First-principles data

DFT-r2SCAN run on intermetallic TiFeCoGa [F-43m], (1 1 0) surface plane, 6.1 Å slab (remark: doubtful) finished: net moment = 0.60 μB/atom
BEEF-vdW run on titanium germanide Ti5Ge3 [P-31m] finished: density of states within about 0.4 eV of the Fermi level = 0.799 states/eV per atom
rMS-RPBEl run on intermetallic VNiGa [P6_3/mmc], (11-20) surface plane, 8.2 Å slab finished: theoretical band gap = 0.00 eV
DFT-PBEsol run on Ba3PdPt2Mn3Ga3 [Cm] finished: theoretical band gap = 0.00 eV
MGGAC run on potassium tantalum bismuth oxide K4Ta3BiO12 [Im-3m], neutral vacancy on the Ta sublattice (V_{Ta}), supercell size: 40 atoms (remark: doubtful: the moment doesn't fit the electron count, so bands are partly filled on this k-mesh) finished: net spin moment of the cell = 4.769 μB, largest spin moment on one atom = 0.571 μB
HSEsol run on tantalum titanium carbide Ta6TiC7 [R-3m], Mo dopant on a Ta site (Mo_{Ta}) (site 3 of 3), 5.56% Mo doping finished: density of states within about 0.4 eV of the Fermi level = 0.250 states/eV per atom
DFT-r2SCAN run on Sr4TaSbN2O6 [Amm2] (remark: doubtful) finished: mean electron mass = 0.60 m_e
rVV10 run on SbP [P-1], sheet, 1 layer finished: cleavage energy = 0.48 J/m2
SevenNet-l3i5 (machine-learned potential) run on barium strontium gallium oxide Ba2SrGaO [P4/mmm] finished: elastic constant C44 = 17.56 GPa, Poisson's ratio (Hill average) = 0.272, longitudinal speed of sound in a polycrystal = 3.220 km/s, transverse speed of sound in a polycrystal = 1.802 km/s, elastic Debye temperature = 188.6 K
DFT-HSE06 run on hafnia (HfO2) [Pmn2_1], (1 0 0) surface plane, 8.5 Å slab finished: surface energy = 1.91 J/m2
DFT-r2SCAN run on PdFeOTe [P4/nmm], (1 0 1) surface plane, 3.5 Å slab (remark: doubtful: the cells may differ in a second way, such as a distortion that only some of them made, so their differences needn't come from the stated change) finished: surface energy = 0.52 J/m2
DFT (LDA) run on Sc8C3Se3O [R-3m], neutral Sc interstitial (Sc_{i}), 30-atom cell, chemical potentials of the pure elements (remark: doubtful: it includes the strain energy of another functional's geometry) finished: defect formation energy = 1.67 eV